Calculated properties

compound, space group, system, theory, remark, result
substitutional H at a lattice site 4.5 Å below the stepped Rh(211) surface, -, "H at the side of the vacancy, vacancy formation included", rev-vdW-DF2, -, H height above the topmost atoms of the clean surface -5.13 Å; off-site displacement of H 1.21 Å; nearest H–Rh separation 1.81 Å; q_Bader(H) -0.06 e; maximum relaxation distance of any host atom 0.08 Å
amorphous oxide with a metal composition of In:Ga:Zn = 1:3:6, -, "In atom (neighbours O at 2.06, 2.09, 2.14, 2.16 and 2.33 Å; nearest metal In at 3.23 Å; 7.03 Å from the defect) at an O vacancy holding one H (charge 0; as H on metal; the missing O was bonded to 2 Ga and 1 Zn; nearest metals Ga at 1.7 Å, Zn at 2.0 Å, Ga at 2.3 Å, Zn at 3.2 Å and Ga at 3.3 Å)", LAK on r2SCAN geometries, not checked against measurements; a learned potential made the glass; the isotropic part lacks core polarization; this form is never the stable one in HSE06, ¹¹⁵In isotropic hyperfine coupling constant 65.4 MHz; smallest-magnitude eigenvalue of the In-115 hyperfine matrix 62.9 MHz; principal hyperfine parameter Aii of ¹¹⁵In (second largest in magnitude) 63.0 MHz; ¹¹⁵In A-tensor principal value (largest by absolute value) 70.1 MHz
diamond-cubic Ge, -, "Bi_{Ge}–S_{Ge}, at the measured lattice, charge 0, spin 1/2, about Cs symmetry, nucleus: Ge with 4 Ge at 2.44 to 2.45 Å, 2.44 Å from the atom with the most spin, mean of 2 alike", PBEsol on HSE06 geometries, this charge is never the stable one; sensitive to the k-mesh; the isotropic part lacks core polarization, ⁷³Ge Fermi contact hyperfine interaction -19.9 MHz; ⁷³Ge dipolar hyperfine constant T (A∥ = a_iso + 2T) -2.04 MHz
slab of Si(100)-(2×1) with each dimer atom capped by one H and HF subsequently added at an areal density of 5.1 nm⁻², -, "recoil ejection of H from the surface, T = 0 K, cell area A = 1.18 nm², outward recoil ⊥ surface, outermost H bound to 1 surface Si", RPBE on r2SCAN geometries, the same calculation in r2SCAN missed its lab check on differences between elements' cohesive energies, unrelaxed removal energy of neutral H (all atoms fixed) 3.71 eV
prereaction adduct in the vapor-phase silylation MoF5 + SiHCl3 → Mo(SiCl3)F4 + HF, -, spin multiplicity 2, ωB97X-D3(BJ), -, molar entropy at 298 K and 1 bar referenced to the isolated reactants -161.3 J/(mol K); length of the extra molybdenum-chlorine bond connecting the two reaction partners 2.69 Å; Mo-Cl MBO (additional reactant–reactant bond) 0.40; q_Hirshfeld (first reactant fragment) -0.18 e; integrated spin density on the atoms of reactant 1 0.99
cubic MgO (magnesium oxide), Fm-3m, "Au_{Mg}, q = -1", r2SCAN + T-matrix, not checked against measurements; the defect's scattering is probably a little low; a charged defect's resonance can depend on the cell's size, lowest phonon scattering resonance frequency (sharp or broad) from phase-shift analysis 1.8 THz
reaction Co(tmeda)* + O* → Co(CH3N(CH3)CH2CHN(CH3)CH3)* + OH* on Co(0001), -, tmeda: tetramethylethylenediamine, RPBE//rev-vdW-DF2, -, Ea relative to separately adsorbed reactants 1.98 eV
gaseous Ti(SiH3)(OMe)3, -, name: trimethoxo(silyl)titanium, binary-encounter-Bethe (BEB) theory on G0W0 levels//ωB97X-D3(BJ), not checked against measurements, total electron impact ionisation cross-section at 70 eV 23.3 Å²; total electron impact ionisation cross-section at 100 eV 22.8 Å²; total electron impact ionisation cross-section at 200 eV 18.4 Å²; total electron impact ionisation cross-section at 500 eV 10.9 Å²; total electron impact ionisation cross-section at 1000 eV 6.66 Å²
atomic hydrogen incorporated interstitially just below the (100)-oriented Cu surface, -, "least strongly bound atom of the H adlayer (15.4 nm⁻², 9 per cell), lowest-energy site at a depth of up to 2.15 Å, other adatoms remaining on the surface", rev-vdW-DF2, "a host atom moved far off its site; metastable, as a structure with another adatom moved lies lower", lowest of the three H normal-mode frequencies in a rigid host 441 cm⁻¹; intermediate frequency among the three frozen-host vibrational modes of the hydrogen atom 733 cm⁻¹; vibrational wavenumber of H in the frozen host (highest of its three modes) 771 cm⁻¹
"W(110) surface reaction step Al(CH3)3(s) + WOF4(s) → Al(CH3)3F(s) + WOF3(s), with (s) denoting an adsorbed surface species", -, -, rev-vdW-DF2, this method puts whole depositions too far uphill; a pose with a barely broken bond is lower, ΔE_rxn (species adsorbed separately) -0.59 eV
amorphous oxide with a metal composition of In:Ga:Zn = 2:1:3, -, "O atom (bonded to 3 In and 1 Zn at 2.09 to 2.32 Å), non-defective cell, melt-quench realization 6", LAK on r2SCAN geometries, such values missed their lab check; a learned potential made the glass, ¹⁷O QCC (C_Q) -2.54 MHz
Sn on Ga's site with added H near the interface of amorphous SiO2 on β-Ga2O3(-201), -, depth 2.6 Å in β-Ga2O3 (from interface 1), HSE06 hybrid DFT, one site in one model; includes a wider rearrangement of the stack; not checked against measurements, binding energy (positive if bound) relative to interstitial H 5.2 Å into the β-Ga2O3 (Fermi level at the CBM of β-Ga2O3) 0.37 eV